Computed values

Q: What does r²SCAN give for monoclinic Sr2Zr3O8 (space group C2/m, no. 12)?
A: The hole effective mass (harmonic mean over directions) is 2.258 m0.